LiNbO3-type SnMnO3(0001) surface by r2SCAN+U -> γ_surf 1.10 J/m^2
K4AgCuSiF12 (Immm) by r2SCAN+U+rVV10 -> net spin moment 0.00 μ_B/atom
VOF (#4) by r2SCAN+U -> bulk elastic modulus 164 GPa
forsterite (Mg2SiO4) (#62) by HSE06 -> theoretical direct band gap 6.70 eV, crystallographic density Dx 3.23 g/cm^3, formation energy with respect to competing phases -31 meV atom⁻¹; vs experimental value: optical gap 7.5 eV (forsterite, single crystal, onset of absorption, possibly excitonic, band gap may be higher, optical transmission), density 3.2 g/cm³ (forsterite, specific gravity)
RuAg4O5 (#2) by r2SCAN -> theoretical direct band gap 0.13 eV
Bi4Zn3NiSc (#160) by r2SCAN+rVV10 -> net spin moment 0.00 μ_B/atom
GaBN2 (#6) by r2SCAN -> cell volume per atom 10.2 A^3/atom
WIn2O6 (#60), spin-paired calculation by r2SCAN -> cell volume per atom 12.1 A^3/atom
Ga3Br5 (#8) by r2SCAN+rVV10 -> net spin moment 0.00 μ_B/atom
Mn3Ti3GeSi2 (#62) by r2SCAN+DMFT at 600 K with a fixed double counting, paramagnetic -> DMFT-calculated electronic gap of the paramagnet 0.0 eV, largest DMFT instantaneous on-site magnetic moment (z component) 2.51 Bohr magnetons, largest dynamically screened local magnetic moment along a single axis in the paramagnetic phase (DMFT) 1.73 Bohr magnetons
AlBeLiO3 (#160) by HSE06 -> theoretical energy gap 8.81 eV
RaBiO3 (R3) by r2SCAN -> net spin moment 0.00 μ_B/atom